When H diffusing along a symmetric Σ5 (310)[001] tilt boundary in BCC tungsten is calculated with DFT (PBEsol) (remark: the same calculation in r2SCAN missed its lab check), the migration barrier of the interstitial H (along [001]) is 0.41 eV and the migration barrier of the interstitial H (along [1-30]) is 0.64 eV.
When an O atom (bonded to 4 In at 2.20 to 2.33 Å) in amorphous In-Zn-O with In:Zn = 2:1 (defect-free, melt-quenched sample 6) is calculated with HSE06 on r2SCAN geometries (remark: such values missed their lab check; a learned potential made the glass), the quadrupole coupling C_Q of ¹⁷O is 1.82 MHz.
We ran optB88-vdW on rev-vdW-DF2 geometries on an ordered monolayer of the amine C8H19N (R-NH2 → RNH2*, R = octyl) on bare Re(0001) (3.81 molecules per nm², 1 per cell) (remark: not checked against measurements) and found that its reaction energy per molecule (from the uncoated surface and the gas, negative if favourable) is -1.90 eV.
When the gas-phase dissociative ionization e⁻ + Sc(NH2)(OEt)2 → Sc(NH2)(OEt)⁺ + OEt + 2 e⁻ is calculated with ωB97M-V//ωB97X-D3(BJ) (remark: not checked against measurements; a structure keeps a stray imaginary mode), the thermochemical threshold energy at 0 K is 10.58 eV.
We ran LAK on r2SCAN geometries on Zn2SnO4 (P4122) doped to 1.5×10²¹ cm⁻³ with Zr on the Zn sublattice (6.25% of sites) (dopants: neutral and periodic, site neighbors: 6 O, lattice: undoped r2SCAN, site symmetry: 2, SOC: off) (remark: not checked against measurements) and found that its calculated band gap of the undoped host is 2.263 eV.
When an O atom (bonded to 2 Si at 1.65 to 1.66 Å with an angle of 142°; 2.1 Å from the defect's centre; 0.1 Å into the Si0.5Ge0.5 from the Si0.5Ge0.5/SiO2 interface at the channel's upper face) at a Si dangling bond (backed by one Ge, one O and one Si) with added F (charge 0; 0.2 Å into the Si0.5Ge0.5 from the Si0.5Ge0.5/SiO2 interface at the channel's upper face) in a stack of Si0.5Ge0.5(001) channel strained to Si with HfO2/SiO2 as gate dielectric is calculated with PBEsol ΔSCF on HSE06 geometries (remark: atoms' shifts narrowly missed their lab check; one small model of the interface; the alloy is an ordered stand-in; includes this model's interface dipole), the core-level O 1s binding-energy shift (relative to the mean line inside the amorphous SiO2 on the channel's upper face without the defect) is -0.85 eV, the initial-state part of the O 1s shift (relative to the mean line inside the amorphous SiO2 on the channel's upper face without the defect) is 0.26 eV and the final-state (screening) part of the O 1s shift (relative to the mean line inside the amorphous SiO2 on the channel's upper face without the defect) is -1.11 eV.
When perovskite SrZrO3 with 1 Y for Zr and 1 interstitial H in 8 formula units (lowest arrangement found, stress-free, space group P1) is calculated with HSE06 on r2SCAN+rVV10 geometries (remark: not checked against measurements), the calculated band gap is 5.19 eV.
We ran RPBE//rev-vdW-DF2 on the reaction SiH3CH3* → CH3* + SiH3* on Si-terminated C54-TiSi2(111) precovered with 4.4 CH3CH(CH3)O per nm² (1.36 nm² cell) (remark: the surface itself rearranges; the layer rearranges into a higher form than its reference, and a lower one may exist; an adsorbed state may be short-lived; the layer has a lower arrangement that the search missed; counts from the reactant's rearranged layer; the top may be too high, as its layer is in a higher form than the reactant's; the search may have missed a lower arrangement of the layer) and found that its reverse activation barrier from the separately adsorbed products is 0.13 eV.
When a single indium vacancy near the interface of fully strained In0.5Ga0.5As on (001)-oriented InP (2.2 Å inside the In0.5Ga0.5As layer from interface no. 1, 4-fold As coordination) is calculated with HSE06 hybrid DFT (remark: one site in one model; one charge is only metastable; the defect moves or rebonds away from this site; not converged with the cell's size; a broken-symmetry spin state; this method missed its lab check), the transition level above valence band of In0.5Ga0.5As (0/-1) is 0.59 eV, the transition level below conduction band of In0.5Ga0.5As (0/-1) is -0.08 eV, the transition level above valence band of InP (0/-1) is 1.05 eV and the transition level below conduction band of InP (0/-1) is 0.27 eV.
When wurtzite Al0.67Sc0.33N with Y on 16.7% of the cation sites ((0001) film at -1% biaxial strain, one quasi-random Al24Sc16Y8N48 cell, uniform polarization reversal through the layered hexagonal structure) is calculated with DFT (PBEsol) (remark: the same calculation in r2SCAN+rVV10 missed its lab check; real films switch at far lower fields), the intrinsic coercive field from the path's steepest slope (forward) is 17.6 MV/cm and the intrinsic coercive field from the path's steepest slope (backward) is 17.9 MV/cm.
We ran HSE06 hybrid DFT on the Sr-Ge pair (Sr_Zr–Ge_Zr) in monoclinic zirconia (charge -1, spin 1/2, about C1 symmetry, nucleus: O with 1 O at 2.12 Å and 3 Zr at 2.13 to 2.16 Å, with the most spin) (remark: this charge is never the stable one) and found that its isotropic ¹⁷O hyperfine coupling a is -72.2 MHz, its axial ¹⁷O hyperfine coupling b (A∥ = a + 2b) is -82.0 MHz, its quadrupole coupling eQVzz/h of ¹⁷O is -7.18 MHz, its field-gradient asymmetry η is 0.20, its net spin on the atom (in its Voronoi cell) is 0.501 electrons and its net s spin on the atom (in its PAW sphere) is 0.012 electrons.
We ran r2SCAN meta-GGA on an H atom (neighbours In at 1.82 Å (which has 5 O), In at 1.94 Å (5 O); nearest O at 2.36 and 2.54 Å) at interstitial H (charge -1; as H on metal; nearest metals In at 1.8 Å, In at 1.9 Å, Ga at 2.8 Å, In at 3.1 Å and In at 3.4 Å) in amorphous In-Ga-O with In:Ga = 3:1 (remark: such values missed their lab check, which had only other elements; a learned potential made the glass; usually not the lowest form at this charge) and found that its quadrupole coupling C_Q of ²H is 0.076 MHz and its field-gradient asymmetry η is 0.06.
We ran PBEsol on HSE06 geometries on Au on Sn's site in rutile SnO2 [P42/mnm] (charge -1, spin 1, about D2h symmetry, nucleus: Sn with 6 O at 2.02 to 2.08 Å, 3.2 Å from the atom with the most spin, mean of 2 alike) (remark: the ground state is unsure; the isotropic part lacks core polarization) and found that its isotropic ¹¹⁹Sn hyperfine coupling a is 62.5 MHz and its axial ¹¹⁹Sn hyperfine coupling b (A∥ = a + 2b) is -5.32 MHz.
When the reaction Mg(CF3COO)2* → Mg vacancy + Mg(CF3COO)2(g) at a top Mg atom (originally bonded to 5 F) on MgF2(110) surface (surface unit cell of 1.58 nm²) is calculated with HSE06-D3(BJ)//r2SCAN+rVV10 (remark: not checked against measurements; a state may be metastable), the desorption energy of the etch product is 5.26 eV.
We ran r2SCAN+rVV10 on TiO2 (anatase, 8 f.u.) with Ti partially replaced by 2 In and 1 Mo (lowest-energy config. found, stress σ = 0, s.g. P1, ideal anatase axes a ≤ b) (remark: this method missed its lab check; the cell is polar, so this may be a frozen ferroelectric's response) and found that its soft-mode share of the ionic permittivity along c is 0.15.
We ran r2SCAN+rVV10//rev-vdW-DF2 on the reaction CH3C(O)2CHC(CH)O* + O* → CH3C(O)2CHC(C)O* + OH* on the Ir(100) surface (remark: not checked against measurements) and found that its reaction energy (each species adsorbed separately) is -0.01 eV.
We ran r2SCAN with HSE06 band edges on the Ar interstitial (Ar_i) in monoclinic GaAl7N8 [Cm, no. 8] (alloy with an ordered atomic arrangement) (remark: the carriers may be the host's own; a lower state may be missing; the host's gap may be too narrow) and found that its transition level above valence band (+1/0) is 1.43 eV and its transition level below conduction band (+1/0) is 3.80 eV.
We ran r2SCAN meta-GGA on an O atom (bonded to 2 In and 1 Ga at 1.83 to 2.22 Å) in amorphous In-Ga oxide (In:Ga = 2:1) (defect-free, quenched sample 3) (remark: such values missed their lab check; a learned potential made the glass) and found that its quadrupole coupling C_Q of ¹⁷O is 5.13 MHz and its field-gradient asymmetry η is 0.66.
When an ordered monolayer of the phosphonic acid C11H26NO3P (R-PO(OH)2 → RPO3H* + H*, R = 11-aminoundecyl, H* on a surface anion) on clean GaN(10-10) surface (3.04 molecules/nm², 1 per cell) is calculated with rev-vdW-DF2 (remark: this kind of calculation missed its lab check; such tilts were far too large; protons moved, so the layer isn't quite the equation's product), the tilt of the tails from the surface normal is 59 degrees.
We ran r2SCAN on r2SCAN+rVV10 geometries on intact adsorbed AsH3 on bare anatase-phase TiO2 (101) substrate (adsorbate coverage of 0.86 per nm²) and found that its shift of the vacuum level by the adsorbate (relative to the adsorbate-free surface) is -0.51 eV.
When the etch reaction GaF3(s) + 2 CF3COOH(g) → GaF(CF3COO)2(g) + 2 HF(g) of solid GaF3 [R-3c] is calculated with RPBE//r2SCAN+rVV10 (remark: only r2SCAN+rVV10 has a lab check's verdict), the overall reaction energy per atom removed is 1.07 eV.
We ran LC-ωPBE-D3(BJ)/SMD//B3LYP-D4 on NH2O⁻ attack on a SiH3-GeH3 cluster representing SiGe with Si–Ge bond rupture in aqueous medium (3 additional explicit H₂O, etchant at 1 mol L⁻¹, associative reaction path) (remark: this method missed its lab check) and found that its Gibbs energy of the reactant complex relative to the separated reactants (25 °C) is 28.3 kJ/mol, its Gibbs energy of the first transition state relative to the separated reactants (Si-O forms, 25 °C) is 33.0 kJ/mol, its Gibbs energy of the first intermediate relative to the separated reactants (adduct, 25 °C) is 12.6 kJ/mol, its Gibbs energy of the second intermediate relative to the separated reactants (with the bond broken and a new group on the center, 25 °C) is 28.8 kJ/mol, its Gibbs energy of the third transition state relative to the separated reactants (H transfer, 25 °C) is 57.8 kJ/mol and its Gibbs energy of the product complex relative to the separated reactants (25 °C) is -55.8 kJ/mol.
We ran HISS + one-dimensional multiphonon theory with HSE06 coupling on the F-Cl pair (F_i–Cl_C) in 4H-silicon carbide (at the h site of C, total magnetic moment 0 μ_B for q = 0 and 1 μ_B for q = -1, metastable configuration for q = 0) (remark: a lower electronic state was found; such values missed their lab check badly, and real capture can be far faster) and found that its direct multiphonon capture cross-section at 300 K (electron capture at charge 0) is 1.1e-15 cm².
We ran HSE06-D3(BJ)//r2SCAN+rVV10 on the etch step SF4(g) → F (on 1 Mg) + SF3 (on 2 Mg and 1 O), with the surface's Mg-O parted (SF4 breaking its S-F bond) on bare MgO(100) (1.41 nm² cell) (remark: not checked against measurements; the adsorbed state is a chemically bound adduct; the path starts from an adduct) and found that its adsorption energy before reaction (negative if bound) is -1.34 eV.
When an antiparallel bilayer of H-WTe2 on PtS2 in AbC AcA stacking (site order bottom to top, uppercase = anion, coherently strained layers) is calculated with r2SCAN+rVV10 (remark: not checked against measurements), the interlayer spacing between the facing atomic planes is 3.154 Å, the electrostatic potential step (vacuum above minus below) is 415.2 mV, the interlayer shear mode of rigid layers is 18.5 cm-1, the interlayer breathing mode of rigid layers is 25.5 cm-1 and the electron transfer from the lower layer to the upper is -13.22 ×10¹² cm⁻².
When the reaction O-H* + InMe2(dmp) → O-InMe(dmp)* + CH4 (first ligand exchange; dmp = 3-dimethylaminopropyl) on α-cristobalite SiO2(101) with 4.9 single silanols per nm² (1.63 nm² cell) is calculated with r2SCAN+rVV10 (remark: not checked against measurements; includes a rearrangement after desorption), the desorption energy of the gaseous product is -0.26 eV.
When Ni migration by the vacancy mechanism in HfC [Fm-3m] (on C's site, paired with a vacancy of C) is calculated with RPBE on r2SCAN geometries (remark: not checked against measurements; activation energies built on it missed their lab check), the migration barrier (in all three dimensions) is 2.88 eV and the top of the highest hop in which the guest moves (above the lowest guest-vacancy pair) is 1.14 eV.
We ran r2SCAN+rVV10 on rescaled r2SCAN geometries on fluorine trapped by the aluminum vacancy in hexagonal Ti2AlC [P63/mmc, no. 194] (remark: not checked against measurements) and found that its log10 of the vacancies per host atom needed to trap half of the F (100 °C) is -24.6, its log10 of the vacancies per host atom needed to trap half of the F (400 °C) is -13.8 and its log10 of the vacancies per host atom needed to trap half of the F (800 °C) is -8.8.
We ran HSE06 hybrid DFT on the N-Hf pair (N_i–Hf_Al) in wurtzite aluminum nitride (q = +1, S = 1/2, approximately C1 symmetry) and found that its net spin on all the Al atoms is 0.07 electrons, its net spin on all the Hf atoms is -0.01 electrons and its net spin on all the N atoms is 0.95 electrons.
When the gas-phase dissociation As(NEtMe)2(OH)⁻ → As(NEtMe)(OH) + NEtMe⁻ is calculated with ωB97M-V//ωB97X-D3(BJ) (remark: not checked against measurements; the ion is at best metastable), the dissociation energy at 0 K is 1.32 eV.
When Rh substituting for Hf (Rh_Hf) in HZO (HfZrO4) [Pc, no. 7] (spin state with total moment 1 μB for defect charge 0 and 0 μB for defect charge -1) is calculated with HSE06 hybrid DFT, the mass-weighted displacement ΔQ between the charge states (0/-1) is 1.78 amu^½ Å and the largest displacement of an atom between the charge states (0/-1) is 0.15 Å.
We ran HISS on O interstitial near the Si(111) interface with SiO2 (located 2.9 Å inside the amorphous SiO2 layer from interface 1, coordinated by 1 O + 1 Si at charge 0 and by 2 Si at charge -2) (remark: one site in one model; shallow levels aren't counted; includes a wider rearrangement of the stack) and found that its stable charge with the Fermi level at the VBM of Si is 0.00 e and its stable charge with the Fermi level at the CBM of Si is -2 e.